Crystal, Space group, System, Functional, Remark, Result
HfO2, Pca21, Mg on Hf's site next to Zr on Hf's site, DFT-HSE06, shallow levels aren't counted, min. stable charge state -2 e
Si1.889Te1.111N4, P63/m, random solid solution, DFT-r2SCAN, "The cell didn't keep the structure that is given, since its atoms moved up to 1.8 Å from their sites, so its values are those of a distorted form", enthalpy of formation -0.25 eV/atom
Rb2Cu(H2P2O7)2·2H2O, P-1, "neutral O vacancy, site 2i at 0.06 0.21 0.74, O-rich", DFT-r2SCAN, -, formation energy before geometry optimization 6.44 eV; variation of the total magnetic moment 0.0 μ_B
InPt4Sm (110), F-43m, "terminated by 2 Pt, with SmPt2In beneath", DFT-r2SCAN, -, work function φ 4.39 eV